According to r2SCAN+rVV10, the reaction W-O + HCl → W-Cl + H-O of one molecule with one W-O bond in WO3 in the amorphous state (for one representative 1.81 Å W–O bond, attacked W coordinated by 4 O, leaving O by 2 W, W–O–W angle 124°) (remark: a learned potential made the glass; its cells are open ones, with large voids) has a ZPE correction to the energy of the reactant complex (relative to the isolated molecule and pristine glass) of 0.05 eV.

According to r2SCAN+rVV10, the reaction Ti-O + H2 → Ti-H + H-O of one molecule with one Ti-O bond in SrTiO3 in the amorphous state (for one 1.98 Å Ti–O bond chosen for a low-energy transition state, attacked Ti bonded to 5 O, leaving O bonded to 3 Ti and 1 Sr at 96°, 107° and 156° to that bond) (remark: a learned potential made the glass; other bonds change too) has a ZPE correction to the energy of the reactant complex (relative to the isolated molecule and pristine glass) of 0.19 eV.

At the r2SCAN+rVV10 level, the reaction In-O + H2 → In-H + H-O of one molecule with one In-O bond in amorphous In2O3 (at one 2.05 Å bond picked for a low product, with the attacked In bonded to 5 O, and the leaving O to 3 In at angles of 100° and 141° to the bond) (remark: a learned potential made the glass) shows a ZPE correction to the energy of the reactant complex (relative to the isolated molecule and pristine glass) of 0.17 eV.

According to r2SCAN+rVV10, the reaction Si-O + HBr → Si-Br + H-O of one molecule with one Si-O bond in non-crystalline SiOCN with 11 atom % H (represented by Si40O40N18C10H14) (local geometry of one 1.67 Å bond selected for low product-state energy: target Si linked to 3 O and 1 C, outgoing O to 2 Si with a bridging angle of 153°) (remark: the glass is a bond-switching model) has a ZPE correction to the energy of the reactant complex (relative to the isolated molecule and pristine glass) of 0.04 eV and a ZPE correction to ΔE_rxn (relative to the separated gas molecule and glass) of 0.15 eV.

At the r2SCAN+rVV10 level, the reaction Se-Se + HCl → Se-Cl + H-Se of one molecule with one Se-Se bond in GeSe2 in the amorphous state (at one typical 2.35 Å bond, attacked Se bonded to 1 Se and 1 Ge, leaving Se bonded to 1 Se and 1 Ge at 99° to the bond) (remark: a learned potential made the glass) shows a ZPE correction to the energy of the reactant complex (relative to the isolated molecule and pristine glass) of 0.03 eV and a ZPE correction to ΔE_rxn (relative to the separated gas molecule and glass) of 0.02 eV.

At the r2SCAN+rVV10 level, the reaction Hf-O + H2 → Hf-H + H-O of one molecule with one Hf-O bond in Hf2Si2O5N2 in the amorphous state (at one 2.11 Å bond taken as typical, where the attacked hafnium bonds to 4 O and 2 N and the departing oxygen to 1 Si and 2 Hf, making angles of 97° and 100° with the bond) (remark: a learned potential made the glass; other bonds change too) shows a ZPE correction to the energy of the reactant complex (relative to the isolated molecule and pristine glass) of 0.20 eV and a zero-point vibrational energy (ZPVE) correction to the saddle-point energy relative to the free molecule and the gas-free glass of 0.18 eV.